Calculated properties

Compound; Symmetry; Method; Result
Sr2Pd2Sb; C2/c; r2SCAN+rVV10; "Pd quadrupolar coupling constant CQ (absolute value) 250 MHz; max. NQR freq. (Pd) 73.3 MHz; main component Vzz of the EFG tensor at Sb 11.8 ×10²¹ V/m²; asymmetry parameter of the electric field gradient at Sb 0.35; Sb quadrupolar coupling constant CQ (absolute value) 155 MHz; max. NQR freq. (Sb) 45.6 MHz"
C30H32N2O2S2Si2; P-1; r2SCAN+rVV10; "S quadrupolar coupling constant CQ (absolute value) 27.4 MHz; max. NQR freq. (S) 14.5 MHz"
Ca2LaZn; P4mm; DFT-r2SCAN; "Zn quadrupolar coupling constant CQ (absolute value) 0.633 MHz; max. NQR freq. (Zn) 0.190 MHz"
SrZnV(PO4)2; P-1; r2SCAN+U; "Zn quadrupolar coupling constant CQ (absolute value) 18.0 MHz; max. NQR freq. (Zn) 5.29 MHz; main component Vzz of the EFG tensor at V 2.18 ×10²¹ V/m²; asymmetry parameter of the electric field gradient at V 0.78; V quadrupolar coupling constant CQ (absolute value) 2.75 MHz; max. NQR freq. (V) 0.551 MHz"
ScTiRu2; P4/mmm; DFT-r2SCAN; "Ti quadrupolar coupling constant CQ (absolute value) 0.950 MHz; max. NQR freq. (Ti) 0.204 MHz; main component Vzz of the EFG tensor at Ru 0.44 ×10²¹ V/m²; asymmetry parameter of the electric field gradient at Ru 0.00; Ru quadrupolar coupling constant CQ (absolute value) 4.85 MHz; max. NQR freq. (Ru) 1.46 MHz"
Na3Sr3Bi2P; P-62m; r2SCAN+rVV10; "Sr quadrupolar coupling constant CQ (absolute value) 20.3 MHz; max. NQR freq. (Sr) 3.36 MHz; main component Vzz of the EFG tensor at Bi -8.20 ×10²¹ V/m²; asymmetry parameter of the electric field gradient at Bi 0.00; Bi quadrupolar coupling constant CQ (absolute value) 83.6 MHz; max. NQR freq. (Bi) 13.9 MHz"
Rb2Pu2ZrTe6; C2/m; r2SCAN+rVV10; "Zr quadrupolar coupling constant CQ (absolute value) 5.26 MHz; max. NQR freq. (Zr) 1.41 MHz"
Ti2Mn3Fe; R-3m; DFT-r2SCAN; "Mn quadrupolar coupling constant CQ (absolute value) 25.7 MHz; max. NQR freq. (Mn) 7.67 MHz; main component Vzz of the EFG tensor at Fe -4.27 ×10²¹ V/m²; asymmetry parameter of the electric field gradient at Fe 0.00"
InSbS4; Imma; DFT-r2SCAN; "Sb quadrupolar coupling constant CQ (absolute value) 109 MHz; max. NQR freq. (Sb) 32.6 MHz"
RbK2AlSb2; Ibam; r2SCAN+rVV10; "K quadrupolar coupling constant CQ (absolute value) 3.55 MHz; max. NQR freq. (K) 1.86 MHz; main component Vzz of the EFG tensor at Al 0.173 ×10²¹ V/m²; asymmetry parameter of the electric field gradient at Al 0.95; Al quadrupolar coupling constant CQ (absolute value) 0.615 MHz; max. NQR freq. (Al) 0.164 MHz"
ZrNbNiP; P21/m; DFT-r2SCAN; "Nb quadrupolar coupling constant CQ (absolute value) 12.8 MHz; max. NQR freq. (Nb) 1.95 MHz; main component Vzz of the EFG tensor at Ni -2.70 ×10²¹ V/m²; asymmetry parameter of the electric field gradient at Ni 0.13; Ni quadrupolar coupling constant CQ (absolute value) 10.6 MHz; max. NQR freq. (Ni) 5.30 MHz"
Ca2GaNbO6; P21/c; DFT-r2SCAN; "Ga quadrupolar coupling constant CQ (absolute value) 2.66 MHz; max. NQR freq. (Ga) 1.35 MHz; main component Vzz of the EFG tensor at Nb -1.19 ×10²¹ V/m²; asymmetry parameter of the electric field gradient at Nb 0.60; Nb quadrupolar coupling constant CQ (absolute value) 9.23 MHz; max. NQR freq. (Nb) 1.49 MHz"
NbSbO4; Pna21; DFT-r2SCAN; "Sb quadrupolar coupling constant CQ (absolute value) 449 MHz; max. NQR freq. (Sb) 133 MHz"
BaLaAu; Cmcm; DFT-r2SCAN; "La quadrupolar coupling constant CQ (absolute value) 58.9 MHz; max. NQR freq. (La) 12.5 MHz"
TiBr2F; Immm; r2SCAN+U+rVV10; "Br quadrupolar coupling constant CQ (absolute value) 106 MHz; max. NQR freq. (Br) 53.7 MHz; main component Vzz of the EFG tensor at F 8.37 ×10²¹ V/m²; asymmetry parameter of the electric field gradient at F 0.03"
EuGdAl3O7; P21; DFT-r2SCAN; "Gd quadrupolar coupling constant CQ (absolute value) 627 MHz; max. NQR freq. (Gd) 316 MHz"
Ca2MnAlSe5; Cmc21; DFT-r2SCAN; "Al quadrupolar coupling constant CQ (absolute value) 4.83 MHz; max. NQR freq. (Al) 1.39 MHz"
La2ScIr4Ge3; P-4m2; DFT-r2SCAN; "Sc quadrupolar coupling constant CQ (absolute value) 7.35 MHz; max. NQR freq. (Sc) 1.57 MHz"
NaMn2VF8; Cmmm; r2SCAN+U; "Mn quadrupolar coupling constant CQ (absolute value) 20.4 MHz; max. NQR freq. (Mn) 6.10 MHz; main component Vzz of the EFG tensor at V -8.20 ×10²¹ V/m²; asymmetry parameter of the electric field gradient at V 0.15; V quadrupolar coupling constant CQ (absolute value) 10.3 MHz; max. NQR freq. (V) 2.20 MHz"
Bi2MnPtO8; Cmmm; DFT-r2SCAN; "Mn quadrupolar coupling constant CQ (absolute value) 25.4 MHz; max. NQR freq. (Mn) 7.53 MHz"
La6Bi2SbTe3; C2/m; r2SCAN+rVV10; "Sb quadrupolar coupling constant CQ (absolute value) 20.8 MHz; max. NQR freq. (Sb) 6.14 MHz"
C12H11Cl2MnN5O; Cc; r2SCAN+rVV10; "O quadrupolar coupling constant CQ (absolute value) 8.03 MHz; max. NQR freq. (O) 2.29 MHz"
C26H32Cl2N4NiO2; P-1; r2SCAN+rVV10; "O quadrupolar coupling constant CQ (absolute value) 8.08 MHz; max. NQR freq. (O) 2.25 MHz; main component Vzz of the EFG tensor at Cl 5.77 ×10²¹ V/m²; asymmetry parameter of the electric field gradient at Cl 0.52; Cl quadrupolar coupling constant CQ (absolute value) 11.4 MHz; max. NQR freq. (Cl) 5.96 MHz"
Ca2Ag3Zn4; Fmmm; DFT-r2SCAN; "Zn quadrupolar coupling constant CQ (absolute value) 9.10 MHz; max. NQR freq. (Zn) 2.52 MHz"